First-principles data

At the DFT (PBE) level, CsPbCl2Br [P4/mmm, #123] shows an electron effective mass m* of 0.22 m_e.